Simulation summary

When an As interstitial in cristobalite-like GeSe2 (#122) is calculated with r2SCAN+rVV10 (remark: this charge state isn't settled), the As–Se nearest-neighbour bond length for charge +3 is 2.62 angstrom and the As–Se nearest-neighbour bond length for charge +1 is 2.40 angstrom.